With r2SCAN+rVV10, we obtain for ZnAg2TeI2 (Imm2) a crystallographic density Dx of 5.73 g/cc and an energy of cohesion of 2.57 eV atom⁻¹.

Calculations on ReSc3C4 (Immm) (wavelength: 633, thickness: 10) with PBE, from the optical spectrum yield a plasma frequency of the conduction electrons of 2.53 eV.

With DFT (r2SCAN), we obtain for NaAgSe (Pnma) a magnetic moment of 0.0 μB/atom.

With r2SCAN+rVV10, we obtain for MnZn2P2 (P-3m1) a mean atomic volume of 17 Å3/atom.

Calculations on LaCo4B4 (P42/n) with a learned potential, at 300 K with vibrations, on a structure that the potential relaxed and DFT didn't yield a V(300 K) from an ML potential including phonons of 10.71 Å3/atom.

With DFT (r2SCAN), we obtain for βII-VLi3O4 a r2SCAN-calculated ε_inf of 3.08.

Calculations on CdTcB4 (Pbam) with r2SCAN, Reuss's bound at 300 K yield a bulk modulus (Reuss bound) at 300 K calculated with r²SCAN of 206.3 GPa.

Calculations on AuThSi (P-6m2) with r2SCAN+rVV10 yield a ΔEf of -0.8 eV atom⁻¹.

With DFT-PBEsol, we obtain for Ga4Ni5Nb (P-3m1) an average linear CTE at 300 K from full quasi-harmonic PBEsol calculations of 15.0 ppm/K, a degree of compensation of positive thermal expansion by NTE modes at T = 300 K, calculated with PBEsol of 0.0 % and a squared average CLTE at 300 K multiplied by the bulk modulus at 0 K (DFT-PBEsol) of 33.6 J/(m³ K²).

With DFT (r2SCAN), we obtain for ZrGa (I41/amd) a ΔEf of 0.1 eV atom⁻¹.

With an independent-particle absorption spectrum (r2SCAN+rVV10, shifted to HSE06's gap), we obtain for NbBr2F2 (Immm) a double refraction for 589 nm light of 0.736 and a calculated optical absorption edge minus bandgap of 0.60 eV.

With hybrid DFT (HSE06), we obtain for PtAs2 (Pa-3) a calculated lowest direct bandgap of 1.44 eV.

With derived from HSE06 and from a study of the band edges with spin-orbit coupling (r2SCAN), we obtain for Li2AgSb (F-43m) a calculated margin of the split-off energy over the gap that the coupling leaves of -0.14 eV.

With phonons alone in r2SCAN, at 300 K, we obtain for ThBeC (P63/mmc) an electron mean free path λ at 300 K (r2SCAN) of 19.1 nm.

With hybrid DFT (HSE06), we obtain for CaB3C4N (Amm2) a mean atomic volume of 12 Å3/atom.

Calculations on PaNaXe2Cl6 (Fm-3m) with r2SCAN+rVV10 yield a crystallographic density Dx of 3.73 g/cc and an energy of cohesion of 3.34 eV atom⁻¹.

Calculations on BaSrTe2O6 (P1) (NM calculation) with DFT (r2SCAN) yield a mean atomic volume of 19 Å3/atom.

With isotropic Eliashberg theory in PBEsol, we obtain for CuAu5 (P4/mmm) an isotropic Migdal–Eliashberg critical temperature of 0.0 K.

With DFT (r2SCAN), we obtain for MoPoO8S (P3m1) a magnetic moment of 0.0 μB/atom.

With DFT (r2SCAN), we obtain for AlCu3Li4P4 (P-43m) a crystallographic density Dx of 3.56 g/cc, an energy relative to competing phases of 75 meV atom⁻¹, an energy of cohesion of 3.44 eV atom⁻¹ and a density of states at the Fermi energy of 0.35 per eV per atom.

Calculations on Na3SbSeS3 (R3m) with DFT (r2SCAN) yield a conduction-band effective mass of 0.99 m_e.

Calculations on dolomite-type MgCd(CO3)2 (R-3) with DFT (r2SCAN) yield a r2SCAN-calculated ε_inf of 2.93.

Calculations on cubic Li3Sb with hybrid DFT (HSE06) (remark: without LO-TO splitting) yield a highest phonon wavenumber at q = 0 (without LO–TO splitting) of 340 cm^-1.

Calculations on ZnPt2Zr (Fm-3m) with DFT (r2SCAN) yield a mean atomic volume of 17 Å3/atom.